{"formula": "hafnium zirconium nitride HfZrN2", "sg": "Amm2, No. 38", "xc": "PET-OMat-S (machine-learned potential)", "volume [Å³/atom]": 11.9}
{"formula": "cesium chromium oxide CsCr2O6", "sg": "Fd-3m, No. 227", "xc": "DFT-LDA", "density of states within about 0.4 eV of the Fermi level [states/eV per atom]": 0.492, "spin polarisation near the Fermi level [%]": 33.63, "largest spin moment on one atom [μB]": 0.292}
{"formula": "1T-HfSe2", "sg": "P-3m1", "xc": "PBE+D3(BJ)", "elastic constant C33 [GPa]": 46.35, "elastic constant C44 [GPa]": 14.32, "Poisson's ratio (Hill average)": 0.204}
{"formula": "Ti", "sg": "Im-3m", "xc": "GGA-PBE", "density of states within about 0.2 eV of the Fermi level [states/eV per atom]": 2.156, "mean Fermi velocity [10⁵ m/s]": 3.107}
{"formula": "niobium tungsten sulfide NbWS4", "sg": "P-6m2, No. 187", "case": "+2% axial strain in the [11-20] direction", "xc": "GFN1-xTB (tight binding)", "volume [Å³/atom]": 17.0}
{"formula": "iron tin germanide Fe4SnGe7", "sg": "Amm2, No. 38", "case": "-2% equibiaxial strain in (100)", "xc": "DFT-LDA", "calculated band gap [eV]": 0.00}
{"formula": "vanadium niobium oxide VNbO4", "sg": "Cmmm, No. 65", "xc": "GGA-PBE", "lattice constant a [Å]": 6.624, "lattice constant b [Å]": 6.730, "lattice constant c [Å]": 3.002, "density [g/cm³]": 5.157, "mean distance to the nearest neighbour [Å]": 2.000, "shortest distance from V to its first shell of neighbours [Å]": 1.990}
{"formula": "ZrTi2VC4", "sg": "Pmmm", "case": "-3.6% biaxial strain in the (001) plane", "xc": "PET-MAD-S 1.6 (machine-learned potential)", "volume [Å³/atom]": 10.1}
{"formula": "indium gallium aluminum antimonide InGa2Al2Sb5", "sg": "R3m, No. 160", "xc": "PET-OMat-S (machine-learned potential)", "lowest optical phonon at the zone centre (negative if imaginary) [cm⁻¹]": 28.74}
{"formula": "filled skutterudite LaFe4Sb12", "xc": "optB86b-vdW", "net magnetic moment [μB/atom]": 0.06}
{"formula": "strontium cerium oxide SrCeO3", "sg": "P3m1, No. 156", "xc": "GGA-PBE", "static dielectric constant": 28.1}
{"formula": "NbMoSe2Te2", "sg": "P3m1, No. 156", "xc": "DFT-LDA", "remark": "doubtful: it includes the strain energy of another functional's geometry", "formation energy [eV/atom]": -0.56}